DFT results

When TlInTe2 (I4/mcm) is measured, the Debye temperature is 148 K (TlSe type). When tetragonal TlInTe2 (#140) is calculated with r2SCAN, the longitudinal sound velocity is 2.39 km/s and the Debye temp. is 138 K.